First-principles data

compound; system; functional; remark; energy barrier for hopping into an adjacent Cu vacancy [eV]
substitutional tantalum on an copper site in a-Cu₅₀Ta₅₀; mean across local environments, one per site; r²SCAN; "not checked against measurements; a learned potential made the glass; only 1 site gave a value; sites were chosen for an easy hop of the host's atom"; 0.71